Calculated properties

* Ag₈Ga intermetallic (I4/mmm, no. 139): r2SCAN+rVV10 density of states within about 0.4 eV of the Fermi level 0.258 states/eV per atom
* rubidium mercury oxide (Rb₂HgO₂) (I4/mmm, no. 139), (110) face, 11.6-Å-thick slab: r2SCAN electron affinity 1.39 eV